{"compound": "Zr6TiGa2", "space_group": "P-62m", "method": "r²SCAN", "Bader partial charge averaged over Zr sites [e]": 0.81, "Bader partial charge averaged over Ti sites [e]": -1.20, "Bader partial charge averaged over Ga sites [e]": -1.81}